{"formula": "atacamite (copper oxychloride)", "xc": "r²SCAN", "high-frequency edge of the phonon DOS [cm^-1]": 3570, "highest Γ-point LO phonon wavenumber [cm^-1]": 3570, "⟨ω_ph⟩ [cm^-1]": 761, "equivalent Debye temperature for the first phonon frequency moment [K]": 1460, "max. phononic bandgap width [cm^-1]": 2349, "zero-point vibrational energy (ZPVE) [meV/atom]": 141.5}
{"formula": "BiMn2O6P", "sg": "Pnma", "xc": "r2SCAN+U", "high-frequency edge of the phonon DOS [cm^-1]": 1119, "⟨ω_ph⟩ [cm^-1]": 385, "equivalent Debye temperature for the first phonon frequency moment [K]": 739, "max. phononic bandgap width [cm^-1]": 321, "zero-point vibrational energy (ZPVE) [meV/atom]": 71.7, "constant-volume specific heat (Cv, 298 K) [J/g·K]": 0.414}
{"formula": "Ir3YBa4O12", "sg": "C2/m", "xc": "r²SCAN", "remark": "has imaginary modes; may be too low, without LO-TO splitting", "high-frequency edge of the phonon DOS [cm^-1]": 798}
{"formula": "thallium fluoroberyllate", "sg": "Pnma", "xc": "r²SCAN", "high-frequency edge of the phonon DOS [cm^-1]": 864, "highest Γ-point LO phonon wavenumber [cm^-1]": 864, "⟨ω_ph⟩ [cm^-1]": 252, "equivalent Debye temperature for the first phonon frequency moment [K]": 484, "max. phononic bandgap width [cm^-1]": 217, "zero-point vibrational energy (ZPVE) [meV/atom]": 46.9}